We ran r²SCAN on a neutral vacant Rh site (Va_Rh) in Ta₃Rh (Pm3̄n, No. 223) (32 atoms/cell) and found that its mean outward NN displacement Δr around the defect is -0.003 Å and its maximum host-atom displacement Δr_max is 0.011 Å.

We ran r²SCAN on a neutral vacant W site (Va_W) in WPt₆Ni (P4/mmm, No. 123) (32 atoms/cell) and found that its mean outward NN displacement Δr around the defect is 0.001 Å and its maximum host-atom displacement Δr_max is 0.045 Å.

When a neutral Si-on-Pd antisite defect (Si_Pd) (11-fold site) in BaPd₆Si₄ (P6̄m2, No. 187) (33 atoms/cell) is calculated with r²SCAN, the mean outward NN displacement Δr around the defect is 0.024 Å and the maximum host-atom displacement Δr_max is 0.057 Å.

We ran r²SCAN on a neutral vacant Al site (Va_Al) in Sc₃InAl₂N₆ (C2/m, No. 12) (36 atoms/cell) and found that its mean outward NN displacement Δr around the defect is 0.183 Å and its maximum host-atom displacement Δr_max is 0.248 Å.

We ran r²SCAN on a neutral N vacancy in Hf3N (P6322) (24-atom cell) and found that its mean outward NN displacement Δr around the defect is 0.024 Å and its maximum host-atom displacement Δr_max is 0.045 Å.

We ran GGA-PBEsol on a neutral vacant Pt site (Va_Pt) in TaFePt₂ (P4/mmm, No. 123) (32 atoms/cell) and found that its mean outward NN displacement Δr around the defect is -0.057 Å and its maximum host-atom displacement Δr_max is 0.111 Å.

When a neutral Au vacancy (site 2 of 2) in AuI (C2/m) (32-atom cell) is calculated with rVV10, the mean outward NN displacement Δr around the defect is -0.135 Å and the maximum host-atom displacement Δr_max is 0.198 Å.

We ran GGA-PBEsol on a neutral Au-on-Zn antisite defect (Au_Zn) in CaAu₆Zn₆ (P6/mmm, No. 191) (39 atoms/cell) and found that its mean outward NN displacement Δr around the defect is 0.081 Å and its maximum host-atom displacement Δr_max is 0.316 Å.

When a neutral In-on-P antisite (site 4 of 4) in In8P4As3Sb (P3m1) (48-atom cell) is calculated with r²SCAN, the mean outward NN displacement Δr around the defect is 0.157 Å and the maximum host-atom displacement Δr_max is 0.218 Å.

We ran r²SCAN on a neutral Si vacancy (site 4 of 12) in GeSi12C3 (P1) (32-atom cell) (remark: doubtful: the result may have an error that comes from the set-up or the analysis) and found that its mean outward NN displacement Δr around the defect is -0.032 Å.

When a neutral vacant Pt site (Va_Pt) (site 2 of 4) in Ca₂MgPt₇P₃ (I4̄m2, No. 119) (26 atoms/cell) is calculated with r²SCAN, the mean outward NN displacement Δr around the defect is 0.029 Å and the maximum host-atom displacement Δr_max is 0.048 Å.

We ran r²SCAN on a neutral vacant Y site (Va_Y) (next to 5 As and 1 Sb) in Y₄As₃Sb (Cmmm, No. 65) (32 atoms/cell) and found that its mean outward NN displacement Δr around the defect is 0.035 Å and its maximum host-atom displacement Δr_max is 0.228 Å.

We ran r2SCAN+D3(BJ) on a neutral vacant Te site (Va_Te) in Hf₃S₅Te (P31m, No. 157) (54 atoms/cell) and found that its mean outward NN displacement Δr around the defect is 0.258 Å and its maximum host-atom displacement Δr_max is 0.259 Å.

When a neutral Mg-on-Hf antisite defect (Mg_Hf) in Mg₂HfO₄ (I4₁/amd, No. 141) (28 atoms/cell) is calculated with HSE, the mean outward NN displacement Δr around the defect is 0.069 Å and the maximum host-atom displacement Δr_max is 0.083 Å.

We ran r²SCAN on a neutral vacant Ge site (Va_Ge) in Ca₂Zn₂SiGe (P6̄m2, No. 187) (24 atoms/cell) and found that its mean outward NN displacement Δr around the defect is -0.064 Å and its maximum host-atom displacement Δr_max is 0.064 Å.

We ran r²SCAN on a neutral vacant La site (Va_La) in La₂Pd₃Zn₆ (P31m, No. 157) (33 atoms/cell) and found that its mean outward NN displacement Δr around the defect is -0.046 Å and its maximum host-atom displacement Δr_max is 0.215 Å.

We ran r2SCAN+D3(BJ) on a neutral Se vacancy (site 4 of 4) in Se (P212121) (32-atom cell) and found that its mean outward NN displacement Δr around the defect is -0.357 Å and its maximum host-atom displacement Δr_max is 1.014 Å.

We ran r²SCAN on a neutral vacant Cd site (Va_Cd) (site 4 of 5) in Cd₈Se₃Te₅ (Cm, No. 8) (32 atoms/cell) and found that its mean outward NN displacement Δr around the defect is -0.196 Å and its maximum host-atom displacement Δr_max is 0.261 Å.

When a neutral Mn vacancy in V3MnGa2C2 (P3m1) (32-atom cell) is calculated with r²SCAN, the mean outward NN displacement Δr around the defect is 0.029 Å and the maximum host-atom displacement Δr_max is 0.075 Å.

When a neutral vacant Mo site (Va_Mo) (site 1 of 3) in TaWMo₆ (P4/mmm, No. 123) (32 atoms/cell) is calculated with r²SCAN, the mean outward NN displacement Δr around the defect is -0.017 Å and the maximum host-atom displacement Δr_max is 0.024 Å.

We ran r²SCAN on a neutral vacant As site (Va_As) (next to 1 Al and 3 Ga) in Ga₂Al₂As₃Sb (P3m1, No. 156) (32 atoms/cell) and found that its mean outward NN displacement Δr around the defect is -0.170 Å and its maximum host-atom displacement Δr_max is 0.558 Å.

When a neutral Mg-on-Ge antisite (4-fold site) in Sr2Mg4InGe3 (P-4m2) (30-atom cell) is calculated with r²SCAN, the mean outward NN displacement Δr around the defect is 0.157 Å and the maximum host-atom displacement Δr_max is 0.180 Å.

When a neutral Mo-on-Nb antisite defect (Mo_Nb) in NbMoO₄ (I4̄m2, No. 119) (30 atoms/cell) is calculated with r²SCAN, the mean outward NN displacement Δr around the defect is 0.008 Å and the maximum host-atom displacement Δr_max is 0.078 Å.

When a neutral vacant Nb site (Va_Nb) in Be₁₂Nb (I4/mmm, No. 139) (52 atoms/cell) is calculated with r²SCAN, the mean outward NN displacement Δr around the defect is 0.004 Å and the maximum host-atom displacement Δr_max is 0.045 Å.

We ran r²SCAN on a neutral Ga-on-Sb antisite defect (Ga_Sb) (next to 6 Ga) in In₂Ga₂PSb₃ (R3̄m, No. 166) (32 atoms/cell) and found that its mean outward NN displacement Δr around the defect is 0.051 Å and its maximum host-atom displacement Δr_max is 0.053 Å.

We ran HSE on a neutral vacant Nb site (Va_Nb) (site 2 of 3) in TaNb₃O₁₀ (P1, No. 1) (28 atoms/cell) and found that its mean outward NN displacement Δr around the defect is -0.272 Å and its maximum host-atom displacement Δr_max is 1.426 Å.

When a neutral C vacancy in Y2Sc2CSb2 (I4/mmm) (35-atom cell) is calculated with r²SCAN, the mean outward NN displacement Δr around the defect is 0.063 Å and the maximum host-atom displacement Δr_max is 0.169 Å.

When a neutral vacant Sn site (Va_Sn) in Ag₅InSn (P4/mmm, No. 123) (28 atoms/cell) is calculated with r²SCAN, the mean outward NN displacement Δr around the defect is -0.138 Å and the maximum host-atom displacement Δr_max is 0.145 Å.

We ran r2SCAN+D3(BJ) on a neutral Hf vacancy (site 2 of 2) in Hf4ZrSe10 (C2/m) (45-atom cell) (remark: doubtful: the cell, or its vacuum, may be too small for this result) and found that its mean outward NN displacement Δr around the defect is 0.042 Å and its maximum host-atom displacement Δr_max is 0.642 Å.

When a neutral C vacancy (next to 1 Hf and 5 Ta) in HfTa3C4 (Cmmm) (32-atom cell) is calculated with r²SCAN, the mean outward NN displacement Δr around the defect is 0.085 Å and the maximum host-atom displacement Δr_max is 0.111 Å.

We ran r²SCAN on a neutral vacant Al site (Va_Al) in ZrAuAl₂ (P4/mmm, No. 123) (32 atoms/cell) and found that its mean outward NN displacement Δr around the defect is -0.027 Å and its maximum host-atom displacement Δr_max is 0.079 Å.

We ran r²SCAN on a neutral Ni-on-Cu antisite defect (Ni_Cu) in Ni₅CuGe₂ (Pbam, No. 55) (32 atoms/cell) and found that its mean outward NN displacement Δr around the defect is -0.014 Å and its maximum host-atom displacement Δr_max is 0.065 Å.